clean Mo(110) vs. SiOCH modelled as methylated a-SiO2 with 2.8 Si-CH3/nm² and 1.4 OH/nm², initial uptake of bis(ethylcyclopentadienyl)ruthenium after the inhibitor ethanol (100 Pa; a full layer wherever it stays), 10 Pa precursor partial pressure by transition-state theory on optB88-vdW//r²SCAN+rVV10 (no better than guessing on published processes) (remark: r2SCAN+rVV10 missed its lab check on sticking probabilities; first steps on ideal surfaces, not a film's selectivity; one patch of a glass that a learned potential made; the slab may have a lower form; this approach missed its lab check on selectivity; uptake on Mo(110) is rough; uptake on SiOCH is rough) -> lg of the substrate-to-substrate uptake rate ratio, Mo(110) divided by SiOCH, T = 250 °C 4.9, lg of the substrate-to-substrate uptake rate ratio, Mo(110) divided by SiOCH, T = 350 °C 3.3
grain-boundary Mg in fcc Al, S11 (113)[1-10] symmetric tilt boundary, one solute per 0.93 nm² of boundary area by RPBE (remark: only its sign in r2SCAN was checked against measurements) -> change in Griffith work of interfacial separation per solute atom (Rice-Wang, negative if embrittling), solute at the energetically preferred site on either fracture surface -0.17 eV
wurtzite AlN alloyed with Ga and Y at 8.33% and 8.33% of the cation sites, respectively, fully relaxed, single Al40Ga4Y4N48 SQS, single domain by r2SCAN (remark: the same calculation in r2SCAN+rVV10 missed its lab check) -> piezoelectric tensor component d33 6.3 pm/V, piezoelectric tensor component d31 -2.6 pm/V, piezoelectric tensor component d15 -3.5 pm/V, effective piezoelectric coefficient d33,f of a clamped film along c 4.53 pm/V
oxygen vacancy near the a-SiO2/a-InGaZnO4 interface (model 2), 5.4 Å into the amorphous SiO2 from interface 1, total charge 0, reaction: Si-Si + a free H atom → Si• + H-Si, or a bridge of H by r2SCAN (remark: one path at one site in one model; the start was held apart, and is no minimum; not checked against measurements) -> energy of the initial state relative to the neutral site alone and a free H atom 0.03 eV
the gas-phase reaction InCl2(OEt) → InCl2 + OEt by ωB97M(2)//PBE0-D3(BJ) (remark: not checked against measurements) -> bond dissociation enthalpy at 298 K 292.0 kJ mol⁻¹
baddeleyite-type HfO2, sulfur at the oxygen position neighboring carbon at the oxygen position, charge +1, at a 3-fold site of O, C1 symmetry, local vibrational mode: the only one, shared by the defect's C and S by PBEsol at r²SCAN's lattice (remark: its lab check passed, but had no case like this; may lie within the host's longitudinal optical band) -> mode frequency (harmonic) 861 cm-1
Al,Ge-codoped polar orthorhombic (Pca2_1) ZrO2 with Al on 6.25% and Ge on 3.12% of the cation sites and compensating vacancies on 1.56% of the O sites, zero stress, one Zr29Al2GeO63 special quasirandom structure (SQS) by PBEsol (remark: not checked against measurements; the polar phase is strongly distorted) -> cell length a 5.246 angstrom, unit-cell edge b 5.016 angstrom, cell length c 5.055 angstrom
an isolated pair of neutral Fe and Ag atoms, lowest electronic state found, relative to the separate atoms by scalar-relativistic PBE0 (remark: not checked against measurements) -> energy relative to the separated atoms at R = 0.7 Å 568.0 eV, energy relative to the separated atoms at R = 0.8 Å 331.6 eV, energy relative to the separated atoms at R = 0.9 Å 203.1 eV, energy relative to the separated atoms at R = 1 Å 128.7 eV, energy relative to the separated atoms at R = 1.1 Å 83.25 eV, energy relative to the separated atoms at R = 1.2 Å 53.86 eV
amorphous Si-O-C network in which 9% of the atoms are C and none are H (model stoichiometry Si42C10O64), reaction Si-C + H2O → Si-OH + H-C of one molecule with one Si-C bond, at one 1.87 Å bond picked as typical, with the attacked Si bonded to 2 O and 2 C, and the leaving C to 4 Si at angles of 101°, 105° and 127° to the bond, in the product by r²SCAN+rVV10 (remark: the glass is a bond-switching model) -> Si(attacked)–C(leaving) distance 3.21 angstrom, separation between the Si under attack and the incoming molecule's O 1.62 angstrom, distance between the O of the molecule and the transferred H 3.61 angstrom, separation between the departing carbon and the hydrogen being transferred 1.10 angstrom
zircon-type ZrSiO4, silicon-site vacancy, charge -1, spin 1/2, about C1 symmetry, nucleus: Zr with 8 O at 2.10 to 2.28 Å, 3.1 Å from the atom with the most spin by PBEsol on HSE06 geometries (remark: the state is in doubt; the isotropic part is numerically unsure by about 3 MHz; the isotropic part lacks core polarization) -> isotropic component of the ⁹¹Zr hyperfine tensor 3.56 MHz
clean Si(001)-(2×1) surface with a nearby Sb atom in the nearest equivalent top site without a bond to the reaction site, reaction PH3(g) → PH2* + H* (dissociative adsorption) at the two atoms of one dimer (bare Si and bare Si), A = 2.36 nm² per surface cell by r²SCAN+rVV10 -> r(P-Si), bond formed, in the product geometry 2.27 angstrom, r(H-Si), bond formed, in the product geometry 1.49 angstrom
4H-SiC, boron at the carbon position, 4H structure, k site of the C sublattice, defect charge -1, 1e20 defects per cm³, phonon-carrier scattering excluded, isotropic average by r²SCAN + T-matrix and Boltzmann transport (remark: this method missed its lab check on dopants that give free carriers; the defect's scattering is probably a little low; the change in the bonds probably reaches beyond the atoms calculated) -> lattice thermal conductivity reduction at room temperature 7.2 %, additional thermal resistivity at room temperature 0.18 m K/kW
calcium-doped wurtzite ZnO (25% of cation sites), (0001) film, 0% epitaxial strain, one Zn36Ca12O48 SQS supercell by HSE06 on r²SCAN+rVV10 geometries (remark: this method missed its lab check) -> calculated band-gap energy (counting any defect levels) 3.1 eV
Pbca-Hf0.5Zr0.5O2 (antipolar orthorhombic polymorph), coherent with the (111) plane of the polar phase at +1% biaxial strain, in its own most stable orientation, one SQS supercell (Hf16Zr16O64) by PBEsol (remark: not checked against measurements) -> pseudocubic short-axis length 5.038 angstrom, median of the three pseudocubic lattice parameters 5.076 angstrom, largest pseudocubic lattice parameter 5.257 angstrom
gas-phase reaction Br2 → 2 Br by CCSD(T)//PBE0-D3(BJ) (remark: not checked against measurements) -> ΔH_298K of reaction 178.9 kJ mol⁻¹
gaseous MoMe5, name: pentamethylmolybdenum by ωB97M-V without VV10//ωB97X-D3(BJ) (remark: not checked against measurements) -> static isotropic electronic polarizability α_iso 17.7 Å^3
a-In–Ga–Zn–O with cation ratio In:Ga:Zn = 1:1:4, Zn atom (bonded to 5 O; 3.78 Å from the defect) at an O vacancy holding one H (charge -1; as H on metal; the missing O was bonded to 1 In and 3 Zn; nearest metals Zn at 1.6 Å, Zn at 1.8 Å, In at 2.0 Å, Zn at 2.1 Å and Zn at 3.5 Å) by LAK on r²SCAN geometries (remark: such values missed their lab check; a learned potential made the glass; it may ionize in a larger cell; metals trap two of the electrons, and in HSE06 such forms are almost never as stable as charge +1) -> ⁶⁷Zn quadrupole coupling constant (C_Q) 31.8 MHz
clean TiO2-terminated (001) surface of tetragonal SrTiO3, etch step *OH + *OH → *O + H2O(g) (H2O forming from OH and a neighbouring OH; once the site has reacted with 2 HBr), surface area of 1.21 nm² per cell by ωB97M-V//r²SCAN+rVV10 (remark: not checked against measurements; other bonds change too; the initial surface may have a lower form) -> E_rxn to the separated products, best site found 1.56 eV
5-layer stack of BN in Ab Bc Cb Bc Cb stacking, stacking notation starts at the bottom, capitals mark anions by LDA (remark: not checked against measurements) -> a (fixed at the monolayer value) 2.489 angstrom, electrostatic potential step Δφ across the slab (vacuum above minus below) 150.1 mV, 2D electric polarization along the upward surface normal 1.329 pC/m
aqueous [CdCl2(OH)(H2O)2]⁻ ion, trigonal bipyramidal, S = 0 by B3LYP-D4/C-PCM with no outer waters -> highest harmonic vibrational frequency 3831 cm-1
single phosphorus atom substituted into the molybdenum lattice 2.5 Å beneath the (111) face by rev-vdW-DF2 -> vertical offset of P above the highest atoms of the clean substrate -2.68 angstrom, Δr(P) relative to the lattice site 0.23 angstrom, nearest-neighbor P–Mo distance 2.36 angstrom, atoms-in-molecules (AIM) charge of phosphorus -0.79 e, largest atomic displacement in the host lattice 0.33 angstrom
the aqueous oxidation of the Ge-Te bond of GeH2(OH)-TeGeH3 (a cluster model of GeTe) by Br2, 3 further explicit waters, etchant at 1 mol/L, multistep oxidation by PBE0-D3(BJ)/SMD//B3LYP-D4 (remark: this method missed its lab check) -> complexation free energy at 25 °C (reactant complex minus separated reactants) 16.9 kJ mol⁻¹, intermediate Gibbs free energy w.r.t. reactants at infinite separation (unbroken bond, 25 °C) -70.9 kJ mol⁻¹, product-complex free energy at 25 °C, referenced to the free reactants -149.1 kJ mol⁻¹
H2O adsorbed on the Si-terminated Mo5Si3(110) surface by r²SCAN+rVV10//rev-vdW-DF2 (remark: the same calculation in rev-vdW-DF2 missed its lab check on binding energies) -> harmonic free energy of adsorption at 10 Pa and 200 °C 0.55 eV, harmonic free energy of adsorption at 10 Pa and 300 °C 0.76 eV, harmonic free energy of adsorption at 10 Pa and 400 °C 0.97 eV
Cl-covered Si0.5Ge0.5(100) surface (2×1, 1 Cl on each dimer atom), etch step (*Ge)(*Si)GeCl2 + HCl(g) → (*Si)GeCl3 + *GeH (HCl breaking the Ge-Ge back bond; once the site has reacted with 1 Cl2), at the Ge that starts bonded to Cl at 2.18, Cl at 2.27, Si at 2.44 and Ge at 2.52 Å, whose 2.52 Å bond breaks, 1.22 nm² cell by HSE06-D3(BJ)//r²SCAN+rVV10 (remark: r2SCAN+rVV10 missed its lab check on barriers; includes the strain of a crowded layer; one random arrangement of the alloy) -> E_a (from the adsorbed state) 1.60 eV, transition-state energy minus the sum of the isolated reactant energies 1.44 eV, ΔE‡_rev 1.73 eV, overall energy barrier (largest rise from any state to a later one) 1.60 eV
amorphous InGaZnO4 generated with a cooling rate of 270 K/ps, O vacancy (charge +1; the missing O was bonded to 1 In, 1 Ga and 2 Zn; nearest metals Ga at 1.7 Å, In at 2.4 Å, Zn at 2.4 Å, Zn at 2.9 Å and Zn at 3.4 Å) by r2SCAN (remark: not checked against measurements; a learned potential made the glass; the structure isn't a minimum in HSE06; this form is never the stable one in HSE06) -> root-mean-square width of the entire electron spin resonance spectrum arising from indium, gallium and hydrogen hyperfine interactions 67.5 mT, square root of the second central moment of the full EPR spectrum due to In, Ga and H hyperfine interactions without the nucleus contributing most 33.9 mT, spin participation number divided by the number of atoms in the cell (N ≈ 170) 0.048
ZrF4 bulk [C2/c], etch reaction ZrF4(s) + 4 C2H6(g) → Zr(C2H5)4(g) + 4 HF(g) by rev-vdW-DF2//r²SCAN+rVV10 (remark: only r2SCAN+rVV10 has a lab check's verdict) -> overall reaction energy, normalized per atom removed 11.98 eV
Σ7 (321) twin boundary in B20 CoSi by r2SCAN (remark: not checked against measurements; r2SCAN probably overstates its magnetism) -> ideal work of separation 3.19 J/m²
bromine atom replacing sulfur in a free-standing 1T-PtS2 monolayer by r²SCAN+rVV10 (remark: a lower bound, as the guest's own compounds aren't counted; not checked against measurements) -> defect formation energy in the neutral charge state, Pt-rich limit, elemental solid Br reference 0.38 eV, defect formation energy in the neutral charge state, S-rich limit, elemental solid Br reference 0.93 eV
CCHC* → CHC* + C* on Ni(111) by RPBE//rev-vdW-DF2 (remark: not checked against measurements) -> reaction energy relative to isolated adsorbed species, without coadsorbate interactions 0.34 eV
neutral Ar atom interacting with a neutral Mo atom in vacuum, lowest electronic state found, classical scattering, repulsive part of the potential, vs. center-of-mass energy by scalar-relativistic MP2 (remark: not checked against measurements) -> momentum-transport cross section for collisions at 100 eV 4.08 Å², momentum-transport cross section for collisions at 300 eV 2.45 Å², momentum-transport cross section for collisions at 1000 eV 1.26 Å², momentum-transport cross section for collisions at 3000 eV 0.606 Å²
gaseous Zr(allyl)Cl3, name: (allyl)trichlorozirconium by B2GP-PLYP-D3(BJ)//ωB97X-D3(BJ) (remark: not checked against measurements) -> IE_v 9.10 eV, adiabatic IE 8.46 eV, EA (vertical) 0.93 eV, EA_adiab 1.56 eV, anion VDE 2.01 eV
neutral Ge atom interacting with a neutral Rb atom in vacuum, for the lowest state found, signed by the polarity of the rubidium end by scalar-relativistic r²SCAN -> dipole at 0.7 Å internuclear separation 3.01 D, dipole at 0.8 Å internuclear separation 4.14 D, dipole at 0.9 Å internuclear separation 4.54 D, dipole at 1 Å internuclear separation 4.88 D, dipole at 1.1 Å internuclear separation 5.18 D, dipole at 1.2 Å internuclear separation 5.45 D